DFT results

InGa3Te10 (Cm) | r2SCAN+D3(BJ) | CBM effective mass: 0.31 m₀
Li2TlAsO4 (I-42m) | HSE | CBM effective mass: 0.73 m₀